DFT results

ordered ZrAuAl0.5Ga0.5 (space group P-4m2, No. 115) / r2SCAN+D3(BJ)-ATM / alloy formation enthalpy from the F-43m parent compounds ZrAuGa and ZrAuAl: -0.392 meV per atom